DFT results

When TaCo$_{3}$Ga$_{2}$ in P$\bar{3}$m1 is calculated with DFT (r2SCAN), the bandwidth of hyperbolic dispersion is 0.00 eV, the C* value in CIELAB colour space is 1, the lightness L* is 75, the color coordinate a* is 1, the CIE 1976 colour parameter b* is -1 and the lowest plasma energy ħω_p over all polarisations is 2.06 eV.
We ran DFT (r2SCAN) on MgZn$_{2}$Sb$_{2}$ in P$\bar{3}$m1 and found that its bandwidth of hyperbolic dispersion is 0.00 eV, its C* value in CIELAB colour space is 7, its lightness L* is 76, its color coordinate a* is 1, its CIE 1976 colour parameter b* is -6 and its lowest plasma energy ħω_p over all polarisations is 1.95 eV.
We ran DFT (r2SCAN) on ordered Hf$_{0.5}$Ti$_{0.5}$N in R$\bar{3}$m and found that its bandwidth of hyperbolic dispersion is 0.00 eV, its C* value in CIELAB colour space is 26, its lightness L* is 89.4, its color coordinate a* is -2, its CIE 1976 colour parameter b* is 26 and its lowest plasma energy ħω_p over all polarisations is 6.43 eV.
When γ-pentaniobium trisilicide is calculated with DFT (r2SCAN), the bandwidth of hyperbolic dispersion is 0.00 eV, the C* value in CIELAB colour space is 6, the lightness L* is 79, the color coordinate a* is 0.00, the CIE 1976 colour parameter b* is 6 and the lowest plasma energy ħω_p over all polarisations is 2.08 eV.
When CsAu$_{3}$Te$_{3}$ in Pm$\bar{3}$n is calculated with DFT (r2SCAN), the bandwidth of hyperbolic dispersion is 0.00 eV, the C* value in CIELAB colour space is 27.7, the lightness L* is 52, the color coordinate a* is 28, the CIE 1976 colour parameter b* is 2 and the lowest plasma energy ħω_p over all polarisations is 2.70 eV.
We ran DFT (r2SCAN) on CrPd$_{2}$Cu in P4/mmm and found that its bandwidth of hyperbolic dispersion is 0.00 eV, its C* value in CIELAB colour space is 4, its lightness L* is 79, its color coordinate a* is 4, its CIE 1976 colour parameter b* is 0.0 and its lowest plasma energy ħω_p over all polarisations is 4.38 eV.
When Tb$_{4}$Zn$_{3}$Al in Pmmm is calculated with DFT (r2SCAN), the bandwidth of hyperbolic dispersion is 0.00 eV, the C* value in CIELAB colour space is 0.0, the lightness L* is 78, the color coordinate a* is 0.00, the CIE 1976 colour parameter b* is 0.0 and the lowest plasma energy ħω_p over all polarisations is 3.30 eV.
We ran DFT (r2SCAN) on Mg4Pt2GaGe in P4/mmm and found that its bandwidth of hyperbolic dispersion is 0.00 eV, its C* value in CIELAB colour space is 3, its lightness L* is 91, its color coordinate a* is -2, its CIE 1976 colour parameter b* is 2 and its lowest plasma energy ħω_p over all polarisations is 5.52 eV.
We ran r2SCAN+rVV10 on VTe2 in P-6m2 and found that its bandwidth of hyperbolic dispersion is 0.00 eV, its C* value in CIELAB colour space is 4, its lightness L* is 69, its color coordinate a* is 0.00, its CIE 1976 colour parameter b* is -4 and its flat-surface absorptance averaged over the solar spectrum is 57 %.
When Zr5Te6 in P-3m1 is calculated with DFT (r2SCAN), the bandwidth of hyperbolic dispersion is 0.00 eV, the C* value in CIELAB colour space is 6, the lightness L* is 70.6, the color coordinate a* is -2, the CIE 1976 colour parameter b* is 5 and the lowest plasma energy ħω_p over all polarisations is 1.20 eV.
When MnFeAl in P4/nmm is calculated with r2SCAN+rVV10, the bandwidth of hyperbolic dispersion is 0.00 eV, the C* value in CIELAB colour space is 5, the lightness L* is 79, the color coordinate a* is 1, the CIE 1976 colour parameter b* is 5 and the lowest plasma energy ħω_p over all polarisations is 2.52 eV.
We ran DFT (r2SCAN) on ScZr in P-6m2 and found that its bandwidth of hyperbolic dispersion is 0.00 eV, its C* value in CIELAB colour space is 5, its lightness L* is 80, its color coordinate a* is 5, its CIE 1976 colour parameter b* is 0.0 and its lowest plasma energy ħω_p over all polarisations is 3.25 eV.